Computed values

TiEuSrO4 (space group I4mm) / DFT (r2SCAN) / energy above hull: 0.0 meV/atom / cohesive energy: 6.22 eV/atom / density: 6.21 g/cm³
C16H20Co3N14O12 (space group P-1) / r²SCAN+rVV10 / elastic constant (C45): -1.4 GPa / elastic constant (C46): -2.8 GPa / elastic constant (C56): -0.2 GPa